Crystal  Space group  System  Theory  Remark  Result
CuBeO₂  P4₂/mmc  temperature: 300  Boltzmann equation in r2SCAN+U  without scattering by spins  κl,avg at room temperature from r²SCAN+U 71.1 W/mK; κ_lat along the lowest-conductivity axis (T = 300 K, BTE, r²SCAN+U) 44.59 W/mK; ratio of κph along the most conductive direction to that along the least conductive (300 K, Boltzmann equation, r²SCAN+U) 1.89
Cu₃Ta₇O₁₉  P6₃/m  -  HSE  -  theoretical Eg 2.47 eV